Calculated properties

Formula, Space group, Case, Theory, Remark, Result, experiment
GaInSSe, -, "2D slab, bilayer, one layer rotated by 180°, Se at the hollow site", MACE-MPA-0+D3(BJ) (machine-learned potential), -, bilayer E_bind per unit area 0.329 J/m^2, -
cubic barium zirconate, #221, -, hybrid DFT (HSE06), -, computed band gap 4.71 eV, band gap 5.3 eV (cubic perovskite)
monoclinic AlGa3P2SbAs, #8, 1:1 superlattice, DFT (r2SCAN), -, density 4.482 g cm⁻³; average nearest-neighbor distance 2.417 Å; lattice parameter a 14.91 Å; unit cell dimension b 4.005 Å; lattice parameter c 6.934 Å; β angle of the conventional unit cell 117.7 degrees, -
TaVC, P3m1, -, DFT (PBE), -, density 10.75 g cm⁻³; average nearest-neighbor distance 2.100 Å; lattice parameter a 3.028 Å; lattice parameter c 4.744 Å; average distance between V and its 3 nearest neighbours 2.062 Å, -
tetragonal NbTaSrLi2O7, #123, 2:2 superlattice, AM05, -, formation energy -2.80 eV per atom, -
smithsonite (ZnCO3), R-3c, -, DFT (PBEsol), -, density 4.461 g cm⁻³; average nearest-neighbor distance 1.453 Å; lattice parameter a 4.659 Å; lattice parameter c 14.90 Å; average distance between Zn and its 6 nearest neighbours 2.104 Å, "density 4.4 g/cm³ (298 K), a = 4.66, c = 15.02 Å (smithsonite)"
trigonal Mn-Cu-Sn compound Mn3Cu3Sn2, #164, 2:2 superlattice, MACE-MPA-0 (machine-learned potential), -, mean atomic volume 14.6 Å³ per atom, -
ZrSSe, -, "sheet, two layers, parallel, Se over Se", DFT (LDA), doubtful, EA 5.44 eV, -
TaSiC2, P63mc, -, DFT (PBE), -, DOS near E_F (about ±0.4 eV) 0.340 states/eV per atom, -
trigonal HgCd3S2Te2, #156, -, PBEsol0, -, computed band gap 0.85 eV, -
monoclinic Ag-Cu-Ni-Sn compound AgCuNiSn, #6, 4:4 superlattice, DFT (LDA), -, DOS near E_F (about ±0.4 eV) 0.462 states/eV per atom, -
BiSnSbTe4, -, 2D slab, PET-OMat-S (machine-learned potential), doubtful: it includes the strain energy of another functional's geometry, formation energy -0.21 eV per atom, -
SnSeTe, -, "sheet, two layers, parallel, Te over Se", r²SCAN+D3(BJ), -, DOS near E_F (about ±0.2 eV) 0.314 states/eV per atom, -
InGaSb2, P3m1, -, PET-OMat-S (machine-learned potential), -, formation energy -0.10 eV per atom, -
trigonal ordered Cd0.5Zn0.5S, #156, -, DFT (PBEsol), -, computed band gap 1.32 eV, -
tetragonal ordered Zn0.5Cd0.5Te, #115, -, PET-OMat-S (machine-learned potential), -, formation energy -0.46 eV per atom, -
Bi2SeTe2, -, "2D slab, bilayer, 180° twist, Te on top of Te", PBE+D3(BJ), -, EA 4.45 eV, -
ZrMoN2, P-6m2, -, DFT (PBE), doubtful: it includes the strain energy of another functional's geometry, formation energy -0.84 eV per atom, -
tetragonal TaZrCP, #123, -, MACE-MPA-0 (machine-learned potential), -, formation energy -0.55 eV per atom, -
rhombohedral zinc mercury hafnium oxide ZnHgHf2O6, #155, 1:1 superlattice, DFT (PBEsol), -, hole effective mass (harmonic mean over directions) 1.381 m0, -
monoclinic PdNiGeSi, #6, 1:1 superlattice, DFT (PBE), -, computed band gap 0.00 eV, -
monoclinic Pd-Co compound PdCo4, #12, -, MACE-MPA-0 (machine-learned potential), -, Θ_D (elastic) 456.0 K, -
MoSe2, -, "sheet, two layers, turned 180°, Se over a hollow", HSE06@PBE, -, computed band gap 1.67 eV, -
orthorhombic TiHfLaKO6, #25, 2:2 superlattice, optB88-vdW, -, electron effective mass 1.13 m0, -
tetragonal Ba2F2IBr, #99, 1:1 superlattice, DFT (PBE), -, density 5.027 g cm⁻³; average nearest-neighbor distance 2.959 Å; lattice parameter a 4.565 Å; average distance between I and its 18 nearest neighbours 4.034 Å; average distance between Br and its 18 nearest neighbours 3.928 Å, -
tetragonal lanthanum rhodium arsenide LaRhAs, #109, -, PET-OMat-S (machine-learned potential), -, formation energy -1.13 eV per atom, -
triclinic YLaH2O4, #2, 2:2 superlattice, MACE-MPA-0 (machine-learned potential), -, Hill shear modulus 44.36 GPa; E_Hill 115.4 GPa; Poisson's ratio (Hill) 0.301; longitudinal acoustic velocity (polycrystalline average) 5.649 km s⁻¹; transverse sound velocity v_t of the polycrystalline aggregate 3.014 km s⁻¹; Θ_D (elastic) 432.1 K, -
VPO3, -, "2D slab, bilayer, 180° twist, O on top of O", DFT (PBE), "doubtful: the run may have ended in a false, metastable or unconverged electronic or spin state", largest local magnetic moment (spin contribution) 1.157 Bohr magnetons, -
triclinic CuCoAs2P2, #1, 4:4 superlattice, MACE-MPA-0 (machine-learned potential), doubtful: it relaxed to a cell whose proportions differ from the given one's by over 8%, mean atomic volume 15.9 Å³ per atom, -
Zn4TeSeS2, P-4m2, 1 + 1 superlattice, DFT (PBE), -, formation energy -0.65 eV per atom, -
tetragonal TiGeO4, #119, 1:1 superlattice, DFT (LDA), -, mean atomic volume 10.7 Å³ per atom, -
tetragonal sodium bismuth telluride NaBiTe2, #141, -, PET-OMat-S (machine-learned potential), -, formation energy -0.49 eV per atom, -